Computed values

An In atom (bonded to 5 O; 3.62 Å from the defect) at an O vacancy holding one H (charge -1; as H on metal; the missing O was bonded to 2 In, 1 Ga and 1 Zn; nearest metals In at 1.9 Å, Ga at 1.9 Å, Zn at 2.0 Å, In at 2.7 Å and Ga at 3.6 Å) in a-InGaZnO4 obtained at a quenching rate of 270 K ps⁻¹ was studied in HSE06 on r2SCAN geometries (remark: such values missed their lab check, which had only other elements; a learned potential made the glass; it may ionize in a larger cell; metals trap two of the electrons, and in HSE06 such forms are almost never as stable as charge +1; the sign means little, as η is near 1), where its ¹¹⁵In nuclear quadrupole coupling constant (C_Q) equals 286 MHz. An In atom (bonded to 5 O; 2.12 Å from the defect) at an O vacancy (charge +2; the missing O was bonded to 3 In; nearest metals In at 2.1 Å, In at 2.4 Å, In at 2.5 Å, Ga at 3.1 Å and Zn at 3.5 Å) in amorphous oxide with a metal composition of In:Ga:Zn = 5:1:3 was studied in HSE06 on r2SCAN geometries (remark: such values missed their lab check, which had only other elements; a learned potential made the glass), where its ¹¹⁵In nuclear quadrupole coupling constant (C_Q) equals -135 MHz. An In atom (neighbours O at 2.09, 2.10, 2.17 and 2.26 Å; H at 1.77 Å; nearest metal In at 3.24 Å; 1.77 Å from the defect) at an O vacancy holding one H (charge +1; as H on metal; the missing O was bonded to 2 In and 1 Ga; nearest metals In at 1.9 Å, In at 2.1 Å, Ga at 2.6 Å, Ga at 3.1 Å and Ga at 3.3 Å) in amorphous indium-gallium oxide (2:1 In:Ga) was studied in LAK on r2SCAN geometries (remark: such values missed their lab check, which had only other elements; a learned potential made the glass), where its ¹¹⁵In nuclear quadrupole coupling constant (C_Q) equals -197 MHz and its electric field gradient asymmetry parameter equals 0.52. An In atom (bonded to 5 O; 3.96 Å from the defect) at interstitial H (charge -1; as H on metal; nearest metals In at 1.7 Å, In at 2.1 Å, In at 3.1 Å, Ga at 3.2 Å and Ga at 3.4 Å) in amorphous oxide with a metal composition of In:Ga:Zn = 4:1:1 was studied in HSE06 on r2SCAN geometries (remark: such values missed their lab check, which had only other elements; a learned potential made the glass; usually not the lowest form at this charge), where its ¹¹⁵In nuclear quadrupole coupling constant (C_Q) equals -237 MHz. Within r2SCAN meta-GGA, an In atom (bonded to 7 O; to 6 O without the defect; 2.84 Å from the defect) at interstitial H (charge +1; as a hydroxyl; nearest metals In at 2.7 Å, Ga at 2.7 Å, In at 2.8 Å, In at 2.8 Å and Ga at 3.2 Å) in amorphous oxide with a metal composition of In:Ga:Zn = 4:2:3 (remark: such values missed their lab check, which had only other elements; a learned potential made the glass) is found to have a ¹¹⁵In nuclear quadrupole coupling constant (C_Q) of -203 MHz and an electric field gradient asymmetry parameter of 0.66. An In atom (neighbours O at 2.04, 2.08, 2.19, 2.19 and 2.24 Å; nearest metal Zn at 3.03 Å; 2.77 Å from the defect) at interstitial H (charge +1; as a hydroxyl; nearest metals Zn at 2.5 Å, In at 2.5 Å, In at 2.7 Å, In at 2.7 Å and In at 2.8 Å) in amorphous indium-zinc oxide (1:2 In:Zn) was studied in HSE06 on r2SCAN geometries (remark: such values missed their lab check, which had only other elements; a learned potential made the glass), where its ¹¹⁵In nuclear quadrupole coupling constant (C_Q) equals -292 MHz and its electric field gradient asymmetry parameter equals 0.71. An In atom (bonded to 5 O; 3.30 Å from the defect) at an O vacancy holding two H (charge +2; as one H on metal and a hydroxyl; the missing O was bonded to 3 In and 1 Zn; nearest metals Zn at 1.8 Å, In at 2.1 Å, In at 2.4 Å, In at 2.4 Å and Ga at 3.8 Å) in amorphous In-Ga-Zn oxide (In:Ga:Zn = 2:1:1) was studied in HSE06 on r2SCAN geometries (remark: such values missed their lab check, which had only other elements; a learned potential made the glass), where its ¹¹⁵In nuclear quadrupole coupling constant (C_Q) equals 202 MHz. Within LAK on r2SCAN geometries, an In atom (bonded to 5 O and 1 H; to 5 O without the defect; 1.95 Å from the defect) at an O vacancy holding two H (charge 0; as two H on metals; the missing O was bonded to 3 In and 1 Zn; nearest metals In at 2.1 Å, In at 2.2 Å, Zn at 2.3 Å, In at 3.1 Å and In at 3.2 Å) in amorphous In-Ga-Zn oxide (In:Ga:Zn = 10:1:1) (remark: such values missed their lab check, which had only other elements; a learned potential made the glass) is found to have a ¹¹⁵In nuclear quadrupole coupling constant (C_Q) of -183 MHz.